{"compound": "alpha-Al2O3", "space_group": "R-3c", "system": "Mo on Al's site, net spin 1 μB at charge +2 and 2 μB at charge +1", "method": "r²SCAN", "remark": "such values missed their lab check", "energy released on relaxing charge state +2 from the equilibrium geometry of charge state +1 to its own [eV]": 1.07, "S_HR in charge state +2, from the geometry of charge state +1": 13, "ħω_eff, charge state q = +2, along the +2/+1 configuration coordinate [meV]": 70, "energy released on relaxing charge state +1 from the equilibrium geometry of charge state +2 to its own [eV]": 1.14, "S_HR in charge state +1, from the geometry of charge state +2": 14, "ħω_eff, charge state q = +1, along the +2/+1 configuration coordinate [meV]": 69}
{"compound": "2H-WS2", "space_group": "P63/mmc", "system": "interstitial H, net spin 1 μB at charge 0 and 0 μB at charge -1", "method": "DD-r2SCAN", "remark": "such values missed their lab check", "energy released on relaxing charge state 0 from the equilibrium geometry of charge state -1 to its own [eV]": 0.10, "S_HR in charge state 0, from the geometry of charge state -1": 4.9, "ħω_eff, charge state q = 0, along the 0/-1 configuration coordinate [meV]": 21, "energy released on relaxing charge state -1 from the equilibrium geometry of charge state 0 to its own [eV]": 0.12, "S_HR in charge state -1, from the geometry of charge state 0": 5.1, "ħω_eff, charge state q = -1, along the 0/-1 configuration coordinate [meV]": 23}
{"compound": "aluminum nitride", "system": "Fe replacing Al (FeAl), net spin moment: 5 μB for charge 0, 4 μB for charge -1", "method": "HSE06", "remark": "such values missed their lab check", "energy released on relaxing charge state 0 from the equilibrium geometry of charge state -1 to its own [eV]": 0.70, "S_HR in charge state 0, from the geometry of charge state -1": 7.7, "ħω_eff, charge state q = 0, along the 0/-1 configuration coordinate [meV]": 83, "energy released on relaxing charge state -1 from the equilibrium geometry of charge state 0 to its own [eV]": 0.68, "S_HR in charge state -1, from the geometry of charge state 0": 7.9, "ħω_eff, charge state q = -1, along the 0/-1 configuration coordinate [meV]": 78}
{"compound": "InGaZnO4", "space_group": "P2/m", "system": "Sn on Ga's site next to W on In's site, with its cations ordered, on the In site with 6 O neighbours at a mean 2.19 Å, net spin 1 μB at charge +3 and 2 μB at charge +2", "method": "HSE06", "remark": "the same atoms are lower as another defect; the pair isn't bound at some charges; from an extrapolated curve; such values missed their lab check", "energy released on relaxing charge state +2 from the equilibrium geometry of charge state +3 to its own [eV]": 0.95, "S_HR in charge state +2, from the geometry of charge state +3": 27}
{"compound": "cadmium telluride", "system": "Mo replacing Cd (MoCd), net spin moment: 3 μB for charge +1, 4 μB for charge 0", "method": "HISS", "remark": "such values missed their lab check", "energy released on relaxing charge state +1 from the equilibrium geometry of charge state 0 to its own [eV]": 0.34, "S_HR in charge state +1, from the geometry of charge state 0": 37, "ħω_eff, charge state q = +1, along the +1/0 configuration coordinate [meV]": 9, "energy released on relaxing charge state 0 from the equilibrium geometry of charge state +1 to its own [eV]": 0.33, "S_HR in charge state 0, from the geometry of charge state +1": 35, "ħω_eff, charge state q = 0, along the +1/0 configuration coordinate [meV]": 9}
{"compound": "silicon", "system": "substitutional Cd (CdSi), net spin moment: 1 μB for charge -1, 0 μB for charge -2", "method": "HSE06", "remark": "such values missed their lab check", "energy released on relaxing charge state -1 from the equilibrium geometry of charge state -2 to its own [eV]": 0.12, "S_HR in charge state -1, from the geometry of charge state -2": 5.7, "ħω_eff, charge state q = -1, along the -1/-2 configuration coordinate [meV]": 22, "energy released on relaxing charge state -2 from the equilibrium geometry of charge state -1 to its own [eV]": 0.14, "S_HR in charge state -2, from the geometry of charge state -1": 5.9, "ħω_eff, charge state q = -2, along the -1/-2 configuration coordinate [meV]": 24}
{"compound": "β-silicon nitride", "space_group": "No. 176", "system": "Si-Mg pair (SiN–MgSi), 3-coordinate N site, mean N–Si bond length 1.74 Å, spin-only moments 0 μB (charge +3) and 1 μB (charge +2)", "method": "r²SCAN", "remark": "it has rearranged away from the named sites; such values missed their lab check", "energy released on relaxing charge state +3 from the equilibrium geometry of charge state +2 to its own [eV]": 0.94, "energy released on relaxing charge state +2 from the equilibrium geometry of charge state +3 to its own [eV]": 1.03}
{"compound": "quartz (silica)", "space_group": "No. 154", "system": "Zr-S pair (ZrSi–SO), net spin moment: 1 μB for charge +1, 0 μB for charge 0", "method": "HSE06", "remark": "it has rearranged away from the named sites; such values missed their lab check", "energy released on relaxing charge state +1 from the equilibrium geometry of charge state 0 to its own [eV]": 1.49, "energy released on relaxing charge state 0 from the equilibrium geometry of charge state +1 to its own [eV]": 1.51}
{"compound": "monoclinic zirconia", "system": "O self-interstitial (Oᵢ), net spin moment: 1 μB for charge -1, 0 μB for charge -2", "method": "r²SCAN", "remark": "one charge is never the lowest (negative U); from an extrapolated curve; such values missed their lab check", "energy released on relaxing charge state -1 from the equilibrium geometry of charge state -2 to its own [eV]": 1.30, "S_HR in charge state -1, from the geometry of charge state -2": 40}
{"compound": "aluminum arsenide", "system": "As monovacancy (VAs), net spin moment: 1 μB for charge 0, 0 μB for charge -1", "method": "HISS", "remark": "one charge is never the lowest (negative U); such values missed their lab check", "energy released on relaxing charge state 0 from the equilibrium geometry of charge state -1 to its own [eV]": 0.57, "S_HR in charge state 0, from the geometry of charge state -1": 34, "ħω_eff, charge state q = 0, along the 0/-1 configuration coordinate [meV]": 16, "energy released on relaxing charge state -1 from the equilibrium geometry of charge state 0 to its own [eV]": 0.64, "S_HR in charge state -1, from the geometry of charge state 0": 29, "ħω_eff, charge state q = -1, along the 0/-1 configuration coordinate [meV]": 22}
{"compound": "gallium nitride", "system": "vacancy-Mn pair (VN–MnGa), net magnetization 4 μB (q = +1), 5 μB (q = 0), metastable geometry for q = +1", "method": "r²SCAN", "remark": "such values missed their lab check", "energy released on relaxing charge state +1 from the equilibrium geometry of charge state 0 to its own [eV]": 0.57, "S_HR in charge state +1, from the geometry of charge state 0": 18, "ħω_eff, charge state q = +1, along the +1/0 configuration coordinate [meV]": 26, "energy released on relaxing charge state 0 from the equilibrium geometry of charge state +1 to its own [eV]": 0.70, "S_HR in charge state 0, from the geometry of charge state +1": 21, "ħω_eff, charge state q = 0, along the +1/0 configuration coordinate [meV]": 29}
{"compound": "4H-silicon carbide", "space_group": "No. 186", "system": "vacancy-Ge pair (VC–GeSi), hk configuration, Si(h) and C(k) sites, total magnetic moment 1 μ_B for q = +1 and 0 μ_B for q = 0", "method": "DD-r2SCAN", "remark": "a lower electronic state was found; such values missed their lab check", "energy released on relaxing charge state +1 from the equilibrium geometry of charge state 0 to its own [eV]": 0.71, "S_HR in charge state +1, from the geometry of charge state 0": 18, "ħω_eff, charge state q = +1, along the +1/0 configuration coordinate [meV]": 35, "energy released on relaxing charge state 0 from the equilibrium geometry of charge state +1 to its own [eV]": 0.66, "S_HR in charge state 0, from the geometry of charge state +1": 16, "ħω_eff, charge state q = 0, along the +1/0 configuration coordinate [meV]": 37}
{"compound": "monoclinic HfO2", "space_group": "P21/c", "system": "Lu on Hf's site next to Lu on Hf's site, net spin 1 μB at charge -1 and 0 μB at charge -2, in a metastable form at charge -2", "method": "r²SCAN", "remark": "one charge is never the lowest (negative U); the pair isn't bound at some charges; from an extrapolated curve; such values missed their lab check", "energy released on relaxing charge state -1 from the equilibrium geometry of charge state -2 to its own [eV]": 0.42, "S_HR in charge state -1, from the geometry of charge state -2": 12}
{"compound": "c-indium oxide", "system": "N interstitial defect (Nᵢ), net spin moment: 0 μB for charge +3, 1 μB for charge +2", "method": "r²SCAN", "remark": "a lower electronic state was found; from an extrapolated curve; such values missed their lab check", "energy released on relaxing charge state +2 from the equilibrium geometry of charge state +3 to its own [eV]": 2.46}
{"compound": "beta-Ga2O3", "space_group": "C2/m", "system": "Se on O's site, on the O site with 3 Ga neighbours at a mean 1.91 Å, net spin 0 μB at charge +2 and 1 μB at charge +1", "method": "DD-r2SCAN", "remark": "a lower electronic state was found; one charge is never the lowest (negative U); such values missed their lab check", "energy released on relaxing charge state +2 from the equilibrium geometry of charge state +1 to its own [eV]": 2.54, "energy released on relaxing charge state +1 from the equilibrium geometry of charge state +2 to its own [eV]": 2.45}
{"compound": "C-type yttrium oxide", "system": "Co replacing Y (CoY), Y site with O coordination number 6 and average bond distance 2.28 Å, supercell moment 6 μB for charge +2, 5 μB for charge +1, metastable atomic arrangement for charge +1", "method": "DD-r2SCAN", "remark": "the same atoms are lower as another defect; the spin is unsure; a lower electronic state was found; such values missed their lab check", "energy released on relaxing charge state +2 from the equilibrium geometry of charge state +1 to its own [eV]": 1.22, "S_HR in charge state +2, from the geometry of charge state +1": 32, "ħω_eff, charge state q = +2, along the +2/+1 configuration coordinate [meV]": 33, "energy released on relaxing charge state +1 from the equilibrium geometry of charge state +2 to its own [eV]": 1.34, "S_HR in charge state +1, from the geometry of charge state +2": 33, "ħω_eff, charge state q = +1, along the +2/+1 configuration coordinate [meV]": 36}